Simulation summary

formula  space group  method  effective mass of electrons [m_0]
Ag₂CdS₃SiTe  Pm, no. 6  r2SCAN meta-GGA  0.18
HgO₈S₂Sr  R-3, no. 148  HSE06 hybrid DFT  0.86